Relaxed structures from a DFT study of an ordered monolayer of the sulfonic acid C10H5F17O3S (R-SO3H → RSO3* + H*, R = 1H,1H,2H,2H-perfluorodecyl, H* on a surface anion) on bare rutile GeO2(110)

They can include metastable forms, forms that only their symmetry keeps from distorting, and reference structures, such as a clean host or a free molecule. Many lattices were held, and may come from another functional. Learned potentials proposed many of the starting structures, and made any amorphous part.

A slab (20 C, 34 F, 24 Ge, 10 H, 54 O and 2 S atoms), relaxed in rev-vdW-DF2 with the first 36 atoms held:
144
Lattice="6.9763 5.0413 0 -3.643 5.0413 0 0 0 48" pbc="T T F"
O 0.502 4.201 1
O 2.828 5.882 1
O 5.153 7.562 1
Ge -0.66 3.361 2.066
Ge 1.665 5.041 2.066
Ge 3.99 6.722 2.066
O 0.484 1.776 2.162
O 2.809 3.457 2.162
O -1.805 4.944 2.163
O 5.135 5.137 2.162
O 0.52 6.625 2.163
O 2.846 8.305 2.163
Ge 2.324 1.68 2.459
Ge 4.649 3.361 2.459
Ge 6.975 5.041 2.459
O 0.502 4.2 3.44
O 2.827 5.881 3.44
O 5.153 7.561 3.44
O 2.323 1.68 4.256
O 4.649 3.361 4.256
O 6.974 5.041 4.256
Ge 0.502 4.2 5.282
Ge 2.827 5.881 5.282
Ge 5.152 7.561 5.282
O 0.053 2.372 5.391
O 2.378 4.053 5.391
O -1.375 4.349 5.39
O 4.704 5.733 5.391
O 0.95 6.029 5.39
O 3.276 7.71 5.39
Ge 1.161 0.84 5.512
Ge 3.486 2.52 5.512
Ge 5.811 4.201 5.512
O 2.323 1.68 6.677
O 4.649 3.36 6.677
O 6.974 5.041 6.677
O 0.499 4.194 7.299
O 2.834 5.881 7.298
O 5.154 7.557 7.307
Ge -0.665 3.354 8.53
Ge 1.663 5.036 8.504
Ge 3.998 6.725 8.518
O 0.449 1.812 8.569
O 2.784 3.499 8.576
O -1.779 4.895 8.559
Ge -3.639 5.041 8.638
O 5.11 5.174 8.6
O 0.555 6.584 8.567
Ge -1.32 6.715 8.623
O 2.876 8.267 8.587
Ge 1.006 8.398 8.63
O 0.496 4.196 9.765
O 2.833 5.892 9.753
O 5.145 7.561 9.795
O -1.323 6.692 10.485
O 1.013 8.382 10.548
O -3.614 5.042 10.551
O 2.397 4.041 11.629
Ge 2.828 5.856 11.634
O 0.051 2.374 11.746
Ge -1.812 2.509 11.741
Ge 0.522 4.18 11.68
O 0.965 6.006 11.666
Ge 2.178 9.245 11.725
O -1.348 4.321 11.786
O 4.689 5.73 11.758
Ge -2.429 5.898 11.83
Ge -0.196 7.507 11.771
O 3.287 7.682 11.806
O 4.645 3.377 13.016
O 6.919 5.074 12.991
O -1.296 6.72 12.981
O 2.692 5.765 13.617
O -1.65 2.525 13.736
O 0.73 4.229 13.686
H 1.458 7.89 13.721
H 3.428 9.53 13.831
S 1.654 5.107 14.502
O 3.278 8.402 14.83
S 4.551 7.661 15.031
H 3.598 3.973 15.135
O 0.944 6.08 15.293
H 2.133 2.976 15.375
H -1.348 4.66 15.539
C 2.583 3.965 15.551
O 4.43 6.392 15.7
H -0.445 3.239 16.132
C -1.442 3.7 16.068
C 2.579 4.386 17.021
H 3.112 5.339 17.15
C -2.118 3.851 17.446
H 1.559 4.507 17.405
F 0.911 8.133 17.39
H 3.812 8.544 17.43
F 2.591 2.119 17.746
H -2.138 4.909 17.745
C 3.277 3.326 17.854
F -1.132 1.783 18.133
C -1.355 3.088 18.513
F -0.103 3.664 18.671
C 3.394 3.708 19.375
F 4.484 4.525 19.512
F 2.284 4.419 19.732
F 3.791 7.343 19.785
C -2.063 3.078 19.905
F 0.855 6.7 19.862
F -2.459 4.356 20.19
F 2.336 1.831 20.359
C -0.113 7.533 20.35
F -0.598 1.38 20.711
C -1.167 2.562 21.087
F -0.182 3.486 21.291
C 3.899 2.883 21.829
F 1.53 8.415 21.834
F 3.04 3.863 22.237
F 4.086 6.447 22.266
F 1.031 5.762 22.449
C 5.059 7.387 22.449
F -2.502 3.528 22.8
F -1.101 6.247 22.861
C 0.172 6.74 22.859
F -0.412 0.683 23.255
C -0.981 1.867 23.622
F 0.003 2.795 23.806
C 0.53 7.139 24.337
F 1.779 7.692 24.359
F 3.269 3.026 24.765
F 4.305 5.727 24.819
F 1.482 5.056 25.014
C 5.259 6.691 24.991
F -0.704 5.325 25.308
C 0.51 5.948 25.355
F 4.651 7.856 25.358
F 6.809 5.073 25.832
C -0.785 1.201 26.168
F 0.164 2.159 26.386
C 0.755 6.355 26.847
F 1.925 7.02 26.986
F -0.249 7.126 27.313
F 4.512 5.043 27.413
C 5.457 6.003 27.53
F 0.811 5.224 27.586
F 4.879 7.138 27.977
F 6.373 5.596 28.437

A slab (20 C, 34 F, 24 Ge, 10 H, 54 O and 2 S atoms), relaxed in rev-vdW-DF2 with the first 36 atoms held:
144
Lattice="6.9763 5.0413 0 -3.643 5.0413 0 0 0 48" pbc="T T F"
O 0.502 4.201 1
O 2.828 5.882 1
O 5.153 7.562 1
Ge -0.66 3.361 2.066
Ge 1.665 5.041 2.066
Ge 3.99 6.722 2.066
O 0.484 1.776 2.162
O 2.809 3.457 2.162
O -1.805 4.944 2.163
O 5.135 5.137 2.162
O 0.52 6.625 2.163
O 2.846 8.305 2.163
Ge 2.324 1.68 2.459
Ge 4.649 3.361 2.459
Ge 6.975 5.041 2.459
O 0.502 4.2 3.44
O 2.827 5.881 3.44
O 5.153 7.561 3.44
O 2.323 1.68 4.256
O 4.649 3.361 4.256
O 6.974 5.041 4.256
Ge 0.502 4.2 5.282
Ge 2.827 5.881 5.282
Ge 5.152 7.561 5.282
O 0.053 2.372 5.391
O 2.378 4.053 5.391
O -1.375 4.349 5.39
O 4.704 5.733 5.391
O 0.95 6.029 5.39
O 3.276 7.71 5.39
Ge 1.161 0.84 5.512
Ge 3.486 2.52 5.512
Ge 5.811 4.201 5.512
O 2.323 1.68 6.677
O 4.649 3.36 6.677
O 6.974 5.041 6.677
O 0.501 4.194 7.299
O 2.835 5.88 7.299
O 5.154 7.556 7.306
Ge -0.665 3.355 8.528
Ge 1.663 5.038 8.505
Ge 3.997 6.725 8.518
O 0.449 1.813 8.574
O 2.784 3.499 8.579
O -1.781 4.895 8.556
Ge -3.64 5.041 8.639
O 5.109 5.174 8.602
O 0.556 6.585 8.564
Ge -1.32 6.715 8.623
O 2.875 8.267 8.586
Ge 1.006 8.398 8.632
O 0.491 4.204 9.762
O 2.832 5.895 9.756
O 5.143 7.562 9.793
O -1.315 6.683 10.483
O -3.616 5.035 10.553
O 1.014 8.378 10.551
O 2.389 4.039 11.617
Ge 2.833 5.851 11.64
O 0.054 2.374 11.729
Ge -1.806 2.505 11.734
Ge 0.518 4.185 11.676
O 0.972 6.012 11.686
Ge 2.177 9.235 11.731
O -1.352 4.318 11.78
O 4.694 5.727 11.757
Ge -2.431 5.897 11.823
Ge -0.201 7.51 11.777
O 3.292 7.676 11.821
O 4.627 3.381 13.012
O 6.918 5.07 12.995
O -1.307 6.72 12.977
O 2.737 5.68 13.631
O -1.586 2.525 13.738
O 0.695 4.255 13.679
H 1.384 7.907 13.759
H 3.442 9.499 13.803
S 1.592 5.178 14.478
O 3.277 8.291 14.756
S 4.581 7.63 15.01
O 0.88 6.258 15.118
H 3.299 3.789 15.269
H -1.196 4.587 15.551
H 1.674 3.194 15.695
C 2.329 4.079 15.694
O 4.534 6.358 15.689
C -1.56 3.721 16.125
H -0.709 3.169 16.549
H -3.184 4.99 16.826
C 2.468 4.701 17.087
H 3.191 5.526 17.075
C -2.607 4.121 17.181
H 3.636 8.358 17.347
F 4.082 2.997 17.495
H 1.504 5.073 17.464
C 2.96 3.612 18.022
F 1.978 2.642 18.126
F -0.78 5.073 18.395
C -2.038 4.512 18.536
F -1.103 2.387 18.977
F -2.863 5.451 19.102
F 4.497 4.823 19.36
C -1.933 3.323 19.542
C 3.333 4.105 19.461
F 3.792 7.816 19.658
F 2.348 4.946 19.893
F 0.707 7.061 19.969
C 3.513 2.953 20.512
F 2.288 2.39 20.721
F -0.154 4.219 20.827
C -1.407 3.693 20.971
F -0.505 1.548 21.472
F -2.232 4.642 21.497
F 1.724 8.896 21.718
C 4.099 3.383 21.907
C -1.331 2.501 21.988
F 4.391 7.019 22.128
F 3.32 4.383 22.409
F 1.304 6.265 22.445
C 0.514 7.252 22.958
F -0.748 6.764 23.139
F 0.439 3.466 23.274
C -0.803 2.916 23.414
F 0.145 0.791 23.936
F -1.65 3.85 23.931
F 2.324 8.188 24.219
C -0.704 1.732 24.437
C 1.077 7.649 24.37
F 5.03 6.221 24.581
F 3.895 3.544 24.92
F 2.106 5.559 24.899
C 1.191 6.45 25.375
F -0.02 5.829 25.486
F 1.06 2.684 25.75
C -0.189 2.143 25.861
F -1.031 3.07 26.398
F -2.869 5.065 26.458
C 1.635 6.837 26.824
F 2.842 7.445 26.816
C -0.091 0.965 26.885
F 5.676 5.435 27.087
F 0.733 7.651 27.412
F 1.73 5.7 27.551
F 0.355 1.461 28.061

A slab (20 C, 34 F, 24 Ge, 10 H, 54 O and 2 S atoms), relaxed in rev-vdW-DF2 with the first 36 atoms held:
144
Lattice="6.9763 5.0413 0 -3.643 5.0413 0 0 0 48" pbc="T T F"
O 0.502 4.201 1
O 2.828 5.882 1
O 5.153 7.562 1
Ge -0.66 3.361 2.066
Ge 1.665 5.041 2.066
Ge 3.99 6.722 2.066
O 0.484 1.776 2.162
O 2.809 3.457 2.162
O -1.805 4.944 2.163
O 5.135 5.137 2.162
O 0.52 6.625 2.163
O 2.846 8.305 2.163
Ge 2.324 1.68 2.459
Ge 4.649 3.361 2.459
Ge 6.975 5.041 2.459
O 0.502 4.2 3.44
O 2.827 5.881 3.44
O 5.153 7.561 3.44
O 2.323 1.68 4.256
O 4.649 3.361 4.256
O 6.974 5.041 4.256
Ge 0.502 4.2 5.282
Ge 2.827 5.881 5.282
Ge 5.152 7.561 5.282
O 0.053 2.372 5.391
O 2.378 4.053 5.391
O -1.375 4.349 5.39
O 4.704 5.733 5.391
O 0.95 6.029 5.39
O 3.276 7.71 5.39
Ge 1.161 0.84 5.512
Ge 3.486 2.52 5.512
Ge 5.811 4.201 5.512
O 2.323 1.68 6.677
O 4.649 3.36 6.677
O 6.974 5.041 6.677
O 0.499 4.195 7.3
O 2.834 5.882 7.299
O 5.154 7.557 7.307
Ge -0.666 3.355 8.53
Ge 1.663 5.038 8.503
Ge 3.998 6.726 8.518
O 0.449 1.813 8.571
O 2.784 3.5 8.577
O -1.78 4.896 8.562
Ge -3.64 5.042 8.639
O 5.11 5.175 8.6
O 0.555 6.585 8.569
Ge -1.321 6.716 8.623
O 2.875 8.268 8.59
Ge 1.006 8.399 8.631
O 0.495 4.197 9.763
O 2.834 5.893 9.754
O 5.144 7.561 9.796
O -1.324 6.694 10.485
O -3.617 5.043 10.554
O 1.012 8.385 10.55
O 2.395 4.044 11.63
Ge 2.828 5.858 11.636
O 0.049 2.376 11.745
Ge -1.812 2.511 11.743
Ge 0.519 4.184 11.675
O 0.965 6.01 11.663
Ge 2.178 9.245 11.729
O -1.351 4.322 11.781
O 4.689 5.731 11.765
Ge -2.431 5.9 11.829
Ge -0.198 7.51 11.771
O 3.287 7.683 11.811
O 4.642 3.377 13.018
O 6.921 5.073 12.995
O -1.298 6.723 12.98
O 2.687 5.762 13.618
O -1.638 2.534 13.746
O 0.71 4.24 13.672
H 1.448 7.889 13.726
H 3.436 9.531 13.833
S 1.631 5.118 14.491
O 3.296 8.401 14.849
S 4.568 7.657 15.044
H 3.531 3.907 15.123
O 0.919 6.102 15.266
H 2.023 2.995 15.417
C 2.524 3.966 15.555
H -1.287 4.63 15.582
O 4.45 6.38 15.701
C -1.424 3.673 16.106
H -0.445 3.18 16.199
C 2.558 4.435 17.007
H 3.156 5.352 17.1
H 1.55 4.642 17.389
F 0.779 8.034 17.401
C -2.135 3.843 17.467
H 3.825 8.458 17.454
H -2.239 4.91 17.711
F 2.394 2.216 17.854
C 3.183 3.363 17.876
F -1.071 1.87 18.295
C -1.345 3.189 18.588
F -0.121 3.826 18.711
C 3.366 3.823 19.363
F 4.528 4.546 19.438
F 2.328 4.647 19.696
F 0.621 6.737 19.935
F 3.756 7.559 19.869
C -2.069 3.256 19.972
F -2.412 4.565 20.182
C 3.425 2.666 20.407
F 2.171 2.142 20.535
F -0.88 1.448 20.952
C -1.243 2.74 21.205
F -0.118 3.505 21.319
C 3.93 3.12 21.824
F 1.649 8.23 21.791
F 3.43 4.359 22.103
F -0.031 5.907 22.532
F 3.942 6.946 22.536
C -1.998 2.788 22.585
F -2.49 4.047 22.771
C -0.157 7.192 22.969
F 2.173 2.4 23.238
F -0.458 1.244 23.557
C -1.098 2.419 23.823
F -0.174 3.407 23.998
F 1.756 6.513 24.217
C 0.676 7.342 24.296
F 4.762 3.587 24.416
F 4.334 6.159 25.098
C 5.091 7.29 25.174
F 4.266 8.365 25.349
F -0.856 5.848 25.355
C -0.14 6.988 25.582
F 2.645 2.971 25.853
F -0.033 1.144 26.212
C -0.96 2.123 26.435
F -0.315 3.305 26.647
F 1.467 5.627 26.753
C 0.73 6.753 26.86
F 1.558 7.803 27.063
F 4.68 5.601 27.698
C 5.276 6.81 27.767
F -0.092 6.63 27.926
F 4.346 7.745 28.06
F -0.784 1.74 28.762

A slab (10 C, 17 F, 16 Ge, 5 H, 35 O and 1 S atoms), relaxed in rev-vdW-DF2 with the first 24 atoms held:
84
Lattice="4.6508 3.3609 0 -3.643 5.0413 0 0 0 48" pbc="T T F"
O 0.502 4.201 1
O 2.828 5.882 1
Ge -0.661 3.361 2.066
Ge 1.665 5.041 2.066
O 0.484 1.776 2.162
O 2.809 3.457 2.162
O -1.805 4.944 2.163
O 0.52 6.625 2.163
Ge 2.324 1.68 2.459
Ge 4.649 3.361 2.459
O 0.502 4.2 3.44
O 2.827 5.881 3.44
O 2.323 1.68 4.256
O 4.649 3.361 4.256
Ge 0.501 4.2 5.282
Ge 2.827 5.881 5.282
O 0.053 2.372 5.391
O 2.378 4.053 5.391
O -1.375 4.349 5.39
O 0.95 6.029 5.39
Ge 1.161 0.84 5.512
Ge 3.486 2.52 5.512
O 2.323 1.68 6.677
O 4.649 3.36 6.677
O -1.817 2.517 7.295
O 0.501 4.195 7.299
Ge -0.66 3.359 8.515
Ge 1.664 5.039 8.5
O 0.452 1.813 8.592
O 2.782 3.499 8.576
O -1.781 4.896 8.578
O 0.558 6.585 8.561
Ge -1.314 6.718 8.623
Ge 4.647 3.357 8.658
O 0.506 4.217 9.769
O 2.815 5.874 9.757
O -1.283 6.703 10.487
O 0.998 8.382 10.584
O 0.06 2.374 11.64
Ge 2.848 5.853 11.64
Ge 0.503 4.191 11.68
O -1.374 4.315 11.709
O 2.372 4.058 11.782
Ge -2.436 5.906 11.77
O 0.989 5.997 11.823
Ge -0.182 7.518 11.827
O -0.003 0.048 13.044
O -1.33 6.71 12.972
O -1.598 2.477 13.672
O 0.325 4.092 13.729
H -3.177 4.647 13.801
S -0.838 3.499 14.476
O -1.752 4.471 15.049
H 0.838 2.091 15.287
H 3.483 4.076 15.69
C -0.035 2.565 15.765
C -0.976 1.536 16.397
H 0.306 3.321 16.492
H 2.71 5.35 16.679
F 0.086 7.158 17.186
F 1.005 0.739 17.464
C -0.333 0.999 17.669
C 3.652 3.048 18.192
F 2.329 3.328 18.422
F -0.411 1.958 18.656
F -0.008 5.225 19.061
F -2.702 3.805 19.203
C 0.647 7.478 19.489
C -0.05 6.18 20.04
F -1.351 6.475 20.321
F 4.261 3.387 20.464
F 0 3.328 20.936
F 1.928 5.304 21.057
C 0.624 5.596 21.341
C -0.056 4.293 21.898
F -1.364 4.57 22.179
F 0.58 6.55 22.314
F 0.029 1.404 22.852
F 1.916 3.423 22.941
C 0.607 3.717 23.197
C -0.053 2.409 23.75
F -1.351 2.615 24.065
F 0.541 4.649 24.19
F 0.611 2.042 24.869

A slab (10 C, 17 F, 16 Ge, 5 H, 35 O and 1 S atoms), relaxed in rev-vdW-DF2 with the first 24 atoms held:
84
Lattice="-5.9684 3.3609 0 -4.6508 -3.3609 0 0 0 48" pbc="T T F"
O -6.474 -0.84 1
O -4.149 0.84 1
Ge -5.311 0 2.066
Ge -2.986 1.681 2.066
O -4.167 -1.585 2.162
O -8.781 -0.097 2.163
O -1.841 0.096 2.162
O -6.456 1.584 2.163
Ge -2.327 -1.681 2.459
Ge -0.002 0 2.459
O -6.474 -0.841 3.44
O -4.149 0.84 3.44
O -2.328 -1.681 4.256
O -0.002 0 4.256
Ge -6.475 -0.841 5.282
Ge -4.149 0.84 5.282
O -4.598 -0.989 5.391
O -8.351 -0.693 5.39
O -2.272 0.692 5.391
O -6.026 0.988 5.39
Ge -3.49 -2.521 5.512
Ge -1.165 -0.841 5.512
O -2.328 -1.681 6.677
O -0.002 -0.001 6.677
O -6.465 -0.856 7.299
O -4.147 0.838 7.298
Ge -5.309 -0.006 8.505
Ge -2.983 1.674 8.514
O -4.188 -1.545 8.588
O -8.741 -0.142 8.564
O -1.875 0.129 8.587
O -6.429 1.532 8.563
Ge -5.965 3.352 8.622
Ge -8.291 1.672 8.658
O -6.465 -0.839 9.769
O -4.167 0.847 9.766
O -5.952 3.325 10.486
O -8.274 1.639 10.572
Ge -6.444 -0.89 11.668
O -8.318 -0.72 11.747
O -2.283 0.661 11.656
Ge -4.137 0.832 11.661
O -4.584 -0.975 11.762
Ge -9.498 0.797 11.794
O -5.998 0.929 11.833
Ge -7.089 2.507 11.799
O -2.374 -1.66 13.022
O -5.981 3.34 12.96
O -6.459 -1.057 13.681
O -3.898 0.94 13.819
H -8.126 1.106 13.802
S -7.699 -1.383 14.48
O -8.396 -0.164 14.876
H -1.034 -0.131 15.077
H -2.48 -0.882 15.85
C -1.74 -0.069 15.925
C -2.431 1.294 15.995
H -6.393 -1.28 16.343
F -5.782 1.166 16.566
H -3.302 1.284 16.664
F -4.45 -2.797 17.127
C -0.942 -0.203 17.214
C -6.498 1.711 17.611
F -7.642 0.983 17.766
F -1.681 0.292 18.278
F -4.573 -0.448 18.422
F -4.446 2.247 18.682
C -5.632 1.611 18.922
C -5.304 0.158 19.408
F -6.47 -0.522 19.58
F -6.289 2.253 19.929
F -3.362 -1.939 20.251
F -3.352 0.823 20.618
C -4.497 0.1 20.761
C -4.107 -1.345 21.231
F -5.253 -2.059 21.419
F -5.269 0.664 21.735
F -8.2 -0.156 22.148
F -2.092 -0.748 22.372
C -3.278 -1.392 22.562
C -8.904 0.531 23.077
F -10.022 -0.159 23.383
F -3.972 -0.764 23.555
F -8.147 0.647 24.19

A slab (10 C, 17 F, 16 Ge, 5 H, 35 O and 1 S atoms), relaxed in rev-vdW-DF2 with the first 24 atoms held:
84
Lattice="4.6508 3.3609 0 -3.643 5.0413 0 0 0 48" pbc="T T F"
O 0.502 4.201 1
O 2.828 5.882 1
Ge -0.661 3.361 2.066
Ge 1.665 5.041 2.066
O 0.484 1.776 2.162
O 2.809 3.457 2.162
O -1.805 4.944 2.163
O 0.52 6.625 2.163
Ge 2.324 1.68 2.459
Ge 4.649 3.361 2.459
O 0.502 4.2 3.44
O 2.827 5.881 3.44
O 2.323 1.68 4.256
O 4.649 3.361 4.256
Ge 0.501 4.2 5.282
Ge 2.827 5.881 5.282
O 0.053 2.372 5.391
O 2.378 4.053 5.391
O -1.375 4.349 5.39
O 0.95 6.029 5.39
Ge 1.161 0.84 5.512
Ge 3.486 2.52 5.512
O 2.323 1.68 6.677
O 4.649 3.36 6.677
O -1.822 2.525 7.296
O 0.498 4.199 7.301
Ge -0.661 3.361 8.517
Ge 1.664 5.041 8.502
Ge 2.323 1.684 8.622
O 0.447 1.814 8.583
O 2.785 3.504 8.566
O -1.78 4.902 8.587
O 0.553 6.586 8.571
Ge 4.646 3.358 8.657
O 0.517 4.204 9.772
O 2.815 5.875 9.758
O 2.327 1.707 10.486
O 0.992 8.388 10.585
Ge -1.834 2.542 11.644
O 0.028 2.377 11.687
Ge 0.5 4.199 11.686
O -1.372 4.348 11.66
Ge 1.196 0.872 11.765
Ge 3.439 2.497 11.825
O 2.37 4.093 11.813
O 0.964 6.017 11.799
O 2.303 1.666 12.97
O -3.609 5.018 13.052
O -1.728 2.704 13.696
O 0.394 4.054 13.695
H -0.307 0.53 13.794
S -0.572 3.228 14.509
H -1.587 5.272 14.927
O 0.057 2.163 15.256
C -1.282 4.449 15.596
H -2.169 3.991 16.056
H 0.734 5.066 16.183
F -0.593 7.237 16.244
C -0.258 4.917 16.639
C -0.721 6.252 17.205
H -0.158 4.181 17.452
F -2.052 6.18 17.549
F 3.576 4.021 18.099
F 1.402 6.734 18.156
C 0.063 6.71 18.474
C 3.296 3.078 19.044
F 1.947 3.073 19.268
F -0.126 5.764 19.442
F -0.724 2.479 19.964
F -2.937 5.13 20.195
C 4.006 3.483 20.39
C -1.045 1.554 20.917
F 2.255 4.937 21.112
F 0.032 7.608 21.344
F -0.492 4.335 21.871
F 1.006 2.002 22.054
C -0.344 1.976 22.261
C -0.782 3.383 22.803
F -2.129 3.382 23.031
F -0.625 1.047 23.22
F 1.25 3.858 24.012
C -0.094 3.821 24.14
F -0.532 5.064 24.449
F -0.417 2.985 25.149

A slab (20 C, 34 F, 40 Ge, 10 H, 86 O and 2 S atoms), relaxed in rev-vdW-DF2 with the first 60 atoms held:
192
Lattice="3.3333 10.0826 0 -8.2938 1.6804 0 0 0 48" pbc="T T F"
O -4.149 0.84 1
O -1.823 2.521 1
O 0.502 4.201 1
O -5.466 7.562 1
O -3.141 9.242 1
Ge -2.986 1.681 2.066
Ge -0.66 3.361 2.066
Ge 1.665 5.041 2.066
Ge -4.303 8.402 2.066
Ge -1.978 10.083 2.066
O -6.456 1.584 2.163
O 0.484 1.776 2.162
O -4.131 3.264 2.163
O -1.805 4.945 2.163
O -5.484 5.137 2.162
O 0.52 6.625 2.163
O -3.159 6.818 2.162
O -0.833 8.498 2.162
O -5.448 9.986 2.163
O 1.492 10.179 2.162
Ge -0.002 0 2.459
Ge -5.97 3.361 2.459
Ge -3.645 5.041 2.459
Ge -1.319 6.722 2.459
Ge 1.006 8.402 2.459
O -4.149 0.84 3.44
O -1.824 2.52 3.44
O 0.502 4.2 3.44
O -5.466 7.561 3.44
O -3.141 9.242 3.44
O -0.002 0 4.256
O -5.971 3.361 4.256
O -3.645 5.041 4.256
O -1.32 6.722 4.256
O 1.006 8.402 4.256
Ge -4.149 0.84 5.282
Ge -1.824 2.52 5.282
Ge 0.502 4.201 5.282
Ge -5.467 7.561 5.282
Ge -3.141 9.242 5.282
O -2.272 0.692 5.391
O 0.053 2.372 5.391
O -3.701 2.668 5.39
O -1.375 4.349 5.39
O -5.915 5.733 5.391
O 0.95 6.029 5.39
O -3.59 7.413 5.391
O -1.264 9.094 5.391
O -5.018 9.39 5.39
O -2.693 11.07 5.39
Ge -7.133 2.52 5.512
Ge -4.808 4.201 5.512
Ge -2.482 5.881 5.512
Ge -0.157 7.562 5.512
Ge 2.168 9.242 5.512
O -0.002 -0.001 6.677
O -5.971 3.36 6.677
O -3.645 5.041 6.677
O -1.32 6.721 6.677
O 1.006 8.402 6.677
O -1.823 2.52 7.277
O 0.514 4.215 7.296
O -5.471 7.561 7.303
O -3.136 9.235 7.304
O -0.831 10.914 7.289
Ge -3.001 1.67 8.459
O 0.449 1.824 8.547
Ge -0.645 3.368 8.471
Ge 1.668 5.044 8.532
Ge -4.305 8.402 8.506
Ge -1.987 10.079 8.532
Ge 0 0.001 8.639
O -6.425 1.537 8.561
O -4.095 3.225 8.577
Ge -5.974 3.358 8.642
O -1.779 4.891 8.566
O -5.51 5.183 8.593
O 0.553 6.587 8.591
Ge -1.323 6.717 8.631
O -3.195 6.85 8.581
O -0.859 8.542 8.593
O -5.423 9.945 8.581
O 1.455 10.223 8.57
Ge -3.645 5.04 8.661
Ge 1.009 8.404 8.659
O -1.826 2.52 9.706
O -4.128 0.861 9.761
O 0.478 4.187 9.779
O -5.454 7.566 9.768
O -3.156 9.229 9.775
O -0.008 0.036 10.507
O -5.988 3.351 10.504
O -1.339 6.689 10.496
O -3.624 5.015 10.598
O 1.028 8.414 10.58
Ge -1.823 2.518 11.504
O -1.26 9.094 11.646
Ge 0.494 4.207 11.709
O -5.923 5.749 11.697
O 0.952 6.028 11.665
Ge -5.478 7.567 11.66
Ge -3.133 9.245 11.695
Ge -0.819 10.92 11.669
O -2.669 11.054 11.674
O -2.275 0.734 11.817
O -0.004 2.402 11.822
O -3.649 2.647 11.831
Ge -4.859 4.161 11.792
Ge -2.462 5.913 11.847
O -3.618 7.432 11.813
Ge -0.198 7.531 11.772
Ge 2.232 9.271 11.806
O -5.006 9.363 11.79
Ge -7.138 2.516 11.875
O -1.394 4.299 11.86
O -5.968 3.359 12.974
O -1.304 6.73 12.98
O -4.952 11.738 12.994
O -3.653 4.993 13.058
O 1.009 8.39 13.053
O 0.65 4.329 13.716
O -5.645 7.526 13.689
H 0.55 9.024 13.655
O -2.995 9.373 13.697
O -0.84 10.673 13.689
H -4.09 5.388 13.856
S -6.462 6.541 14.495
S -1.927 10.024 14.545
H -6.111 2.124 14.623
O -5.616 5.516 15.067
H -4.718 10.664 15.133
H -1.016 5.885 15.325
C -6.037 1.318 15.372
H 1.171 6.896 15.438
O -1.346 9.118 15.494
F 0.059 1.484 15.696
C 1.1 5.858 15.794
C -4.063 11.011 15.945
H -5.312 1.613 16.146
C -0.356 5.487 16.112
H -0.504 4.399 16.185
F 1.436 9.588 16.238
C -8.046 2.134 16.598
F -2.575 1.928 16.701
H 1.772 5.719 16.656
H -3.968 10.22 16.707
F -2.8 7.031 16.806
C 2.194 10.188 17.214
C -0.703 6.104 17.458
F -7.24 2.625 17.604
F -2.777 4.974 17.627
F -0.145 7.361 17.55
C -1.956 1.334 17.769
C -2.229 6.224 17.753
F 2.401 9.268 18.205
F -1.103 2.242 18.326
F -4.507 2.729 18.258
F -0.516 10.08 18.304
F -0.158 5.341 18.477
F -4.142 8.517 18.65
C -3.032 0.95 18.848
F -4.907 6.434 18.757
C -2.579 6.79 19.18
C -3.922 2.14 19.343
C -4.044 7.327 19.325
F -1.739 7.824 19.471
F -2.698 11.139 19.65
F 0.946 10.515 19.931
F -3.117 3.05 19.965
F 1.689 6.567 19.996
F -5.905 3.976 20.146
F -2.393 5.798 20.1
C -5.066 1.733 20.343
F 0.241 0.827 20.802
C -4.469 7.569 20.823
F -5.258 9.816 20.796
C -5.695 8.536 20.971
C -5.713 2.975 21.054
F -1.237 10.989 21.307
F -4.783 6.365 21.38
F -3.416 8.109 21.503
C -7.092 2.694 21.731
F 0.023 8.099 21.663
F -4.86 3.41 22.024
F 1.151 5.604 22.395
C 1.881 6.755 22.359
F -7.02 1.601 22.524
F -7.43 3.762 22.488
C 0.906 7.938 22.673
F 1.579 9.094 22.86
F -5.471 8.401 23.348
F 0.227 7.649 23.805
